[r2SCAN + Kubo-Greenwood on PBEsol geometries] amorphous Ir65Si35, melt-quenched, atoms at rest (remark: this method missed its lab check on glasses; not fully relaxed; a learned potential made the glass): residual electrical resistivity ρ_res = 215 μΩ·cm
[r2SCAN + Kubo-Greenwood on PBEsol geometries] Cu (space group Fm-3m), randomly distributed H interstitials, defect-to-lattice-site ratio 2.9:100, frozen ions, orientationally averaged (remark: not checked against measurements): residual (zero-temperature) resistivity = 3.9 μΩ·cm, concentration-normalised residual resistivity of the defects = 1.4 μΩ cm per % of sites
[LDA + Kubo-Greenwood on PBEsol geometries] C1 Ta1 (space group Fm-3m), random distribution of tantalum vacancies, 2.9 defects per 100 lattice sites, i.e. 6% of the Ta sublattice, static lattice, directionally averaged (remark: not checked against measurements): residual (zero-temperature) resistivity = 34.8 μΩ·cm, concentration-normalised residual resistivity of the defects = 12 μΩ cm per % of sites
[PBEsol + Kubo-Greenwood] Co1 Si2 (space group Fm-3m), random distribution of cobalt vacancies, 2.9 defects per 100 lattice sites, i.e. 9% of the Co sublattice, static lattice, directionally averaged (remark: not checked against measurements): residual (zero-temperature) resistivity = 25.5 μΩ·cm, concentration-normalised residual resistivity of the defects = 8.8 μΩ cm per % of sites
[r2SCAN + Kubo-Greenwood on PBEsol geometries] Al3Zr (space group I4/mmm), randomly placed Al vacancies, D023 structure, 12.0 per 100 lattice sites, or 16% of the Al sites, atoms at rest, averaged over directions (remark: not checked against measurements; a cell changed shape, which a film might not allow; not fully relaxed): residual (zero-temperature) resistivity = 180 μΩ·cm, concentration-normalised residual resistivity of the defects = 15 μΩ cm per % of sites
[PBEsol + Kubo-Greenwood] HfAl (space group Cmcm), antisite disorder, long-range order parameter 0.75, where 1 is ordered and 0 random, atoms at rest, averaged over directions (remark: not checked against measurements; a cell changed shape, which a film might not allow): residual (zero-temperature) resistivity = 156 μΩ·cm
[r2SCAN + Kubo-Greenwood on PBEsol geometries] Mo5 Si3 (space group I4/mcm), random distribution of molybdenum vacancies, 6.2 defects per 100 lattice sites, i.e. 10% of the Mo sublattice, static lattice, directionally averaged (remark: not checked against measurements): residual (zero-temperature) resistivity = 149 μΩ·cm, concentration-normalised residual resistivity of the defects = 24 μΩ cm per % of sites
[PBEsol + Kubo-Greenwood] OsSi (space group Pm-3m), randomly placed Si atoms on Os sites, 6.1 per 100 lattice sites, or 12% of the Os sites, atoms at rest, averaged over directions (remark: not checked against measurements; spin-orbit coupling, which is left out, would probably raise it; many defects may have changed form on relaxing): residual (zero-temperature) resistivity = 63.3 μΩ·cm, concentration-normalised residual resistivity of the defects = 10 μΩ cm per % of sites
[PBEsol + Kubo-Greenwood] Al1 Mo3 (space group Pm-3n), anti-site disordering, LRO parameter 0.00, ordered = 1, random = 0, no phonons, orientation-averaged (remark: not checked against measurements): residual (zero-temperature) resistivity = 105 μΩ·cm
[r2SCAN + Kubo-Greenwood on PBEsol geometries] Si2 Ti1 (space group Fddd), random substitution of silicon by titanium, 6.2 defects per 100 lattice sites, i.e. 9% of the Si sublattice, static lattice, directionally averaged (remark: not checked against measurements): residual (zero-temperature) resistivity = 126 μΩ·cm, concentration-normalised residual resistivity of the defects = 20 μΩ cm per % of sites
[r2SCAN + Kubo-Greenwood on PBEsol geometries] Mo2 N1 (space group I41/amd), random substitution of molybdenum by aluminum, 12.0 defects per 100 lattice sites, i.e. 18% of the Mo sublattice, static lattice, directionally averaged (remark: not checked against measurements; the perfect host distorts too; even the perfect host changes shape in PBEsol, so it may not keep this structure): residual (zero-temperature) resistivity = 142 μΩ·cm, concentration-normalised residual resistivity of the defects = 12 μΩ cm per % of sites
[PBEsol + Kubo-Greenwood] W (space group Im-3m), randomly distributed H interstitials, defect-to-lattice-site ratio 6.0:100, frozen ions, orientationally averaged (remark: not checked against measurements; the extrapolation to zero broadening is over 20% unsure): residual (zero-temperature) resistivity = 4.3 μΩ·cm, concentration-normalised residual resistivity of the defects = 0.72 μΩ cm per % of sites